Computed values

- Sc2IrCu (space group Fm-3m): SCAN+rVV10 computed VBM–CBM gap 0.00 eV
- ordered Na0.25Li0.75H (space group Pm-3m): WC computed VBM–CBM gap 3.32 eV
- Mg2Pt (space group I4/mcm), on the lattice of Mg2Ni: N12-SX computed VBM–CBM gap 0.00 eV
- Pt3Au2 (space group R-3m), +4.5% shear strain between [11-20] and [0001]: HSE06 computed VBM–CBM gap 0.00 eV